Simulation summary

Task: estimate the LDA result for a neutral Mg vacancy (site 4 of 7) in orthorhombic GaMg<sub>14</sub>Mo (#38) (32-atom cell).
Answer: density of states within about 0.4 eV of the Fermi level 0.510 states/eV per atom

Task: estimate the HSE06 result for monoclinic GeO<sub>4</sub>Ti (#14).
Answer: calculated smallest direct gap 3.220 eV

Task: estimate the r²SCAN result for a freestanding sheet of Br<sub>2</sub>GaNiS<sub>2</sub>.
Answer: calculated band gap 0.00 eV

Q: What does PBE+U give for the (001) alpha-PbO2-type titanium dioxide surface (9.8 Å film)?
A: The surface energy is 1.22 J/m2.
Measurements on TiO2 (rutile, P42/mnm) find a mean surface energy of 2.2 J/m² (surface enthalpy).

Task: estimate the rSCAN result for a freestanding sheet of rhombohedral TaS<sub>2</sub> (tantalum disulfide) (#166) (2 layers).
Answer: density of states at the Fermi level 0.453 states/eV per atom

Task: estimate the PBE result for orthorhombic SnS<sub>2</sub> (tin disulfide) (#60).
Answer: volume 23.2 Å³/atom

Q: What does vdW-DF-cx give for an As-for-S substitution in wurtzite magnesium sulfide (#186) (2.78% As)?
A: The net spin moment of the cell is 1 μB and the largest spin moment on one atom is 0.585 μB.

Q: What does HSE06 give for rhombohedral GeSb<sub>2</sub>Se<sub>2</sub>Te<sub>2</sub> (#160) (remark: doubtful: the step to a band edge, which was taken from another method's bands, may not hold here)?
A: The calculated band gap is 0.32 eV.

Task: estimate the LDA result for monoclinic AsB<sub>2</sub>In<sub>2</sub>N<sub>2</sub>P (#6).
Answer: calculated band gap 0.00 eV

Task: estimate the PBE result for the (101) surface of CuO (P42/mmc) (12.6 Å film).
Answer: work function 5.59 eV
When CuO (C2/c) is measured, the work function is 5.34 eV (photoelectric threshold of semiconductor, surface possibly not fully clean).

Q: What does LDA give for the (100) rutile vanadium dioxide surface (4.5 Å film)?
A: The work function is 5.66 eV.
When VO2 (P21/c) is measured, the work function is 4.81 eV.

Q: What does PBE give for a neutral Al vacancy in w-aluminum nitride (under -1.5% of biaxial strain in the (0001) plane, 36-atom cell)?
A: The mean outward shift of the defect site's first shell of neighbours is 0.178 Å and the largest shift of a host atom is 0.237 Å.

Task: estimate the PET-OMat-S (machine-learned potential) result for the (001) orthorhombic CoNi<sub>2</sub>Si<sub>6</sub> surface (#71) (22.9 Å film).
Answer: surface energy 1.32 J/m2

Task: estimate the PBE result for the (001) surface of rutile-type PdF2 (P42/mnm) (6.9 Å film).
Answer: density of states within about 0.2 eV of the Fermi level 0.931 states/eV per atom

Task: estimate the PET-OMat-S (machine-learned potential) result for the (100) surface of TaNbAsP (Imm2) (5.0 Å film).
Answer: surface energy 2.32 J/m2

Task: estimate the r²SCAN result for hexagonal NiPd (#187) (remark: doubtful: the cells may be in different spin or electronic states, so their differences needn't come from the stated change).
Answer: density of states within about 0.4 eV of the Fermi level 1.311 states/eV per atom, spin polarisation near the Fermi level -74.59 % and largest spin moment on one atom 0.892 μB

Q: What does PBEsol give for the (11-20) wurtzite cadmium telluride surface (#186) (4.6 Å film)?
A: The surface energy is 0.23 J/m2.

Q: What does r2SCAN+rVV10 give for a freestanding sheet of Sc<sub>2</sub>SeTe<sub>2</sub>?
A: The electron affinity is 4.74 eV.

Q: What does r²SCAN give for zinc-blende SiGe (F-43m)?
A: The energy of formation is 0.02 eV/atom.

Task: estimate the LDA result for monoclinic GeLi<sub>2</sub>O<sub>5</sub>Si (#9).
Answer: density 3.107 g/cm³, mean distance to the nearest neighbour 1.699 Å, lattice constant a 5.806 Å, lattice constant b 14.88 Å, lattice constant c 4.815 Å and β of the conventional cell 90.19 °

Task: estimate the r2SCAN+D3(BJ)-ATM result for neutral interstitial N in triclinic Mg<sub>3</sub>N<sub>8</sub>Si<sub>4</sub>Zn (#1) (32-atom cell).
Answer: net spin moment of the cell 1 μB and largest spin moment on one atom 0.199 μB

Q: What does PBEsol give for monoclinic Ba<sub>2</sub>Hf<sub>3</sub>O<sub>12</sub>Sn<sub>2</sub>Zr (#8)?
A: The energy of formation is -3.02 eV/atom.

Task: estimate the MACE-MPA-0 (machine-learned potential) result for trigonal AsO<sub>6</sub>PbSb (#149).
Answer: shear modulus (Hill average) 47.21 GPa, Young's modulus (Hill average) 122.2 GPa, highest zone-centre vibration of the computed cell 656.3 cm⁻¹, Poisson's ratio (Hill average) 0.294, longitudinal speed of sound in a polycrystal 5.007 km/s and transverse speed of sound in a polycrystal 2.703 km/s

Task: estimate the GFN1-xTB (tight binding) result for trigonal Ge<sub>3</sub>Si<sub>2</sub>Sn (#156).
Answer: shear modulus (Hill average) 30.89 GPa, Young's modulus (Hill average) 80.67 GPa, elastic constant C11 113.3 GPa, elastic constant C12 47.81 GPa, elastic constant C13 43.12 GPa and elastic constant C33 128.7 GPa